the gas-phase dissociative ionization e⁻ + Pd(OAc)2 → Pd(OAc)⁺ + OAc + 2 e⁻ by PBE0-D3(BJ)//ωB97X-D3(BJ) (remark: not checked against measurements) -> 0 K thermochemical limit for the reaction 11.85 eV